Calculated properties

According to PET-OMAD-S (machine-learned potential), LaSc2Ga2N5 (space group R-3m) has an E_form of -1.05 eV atom⁻¹.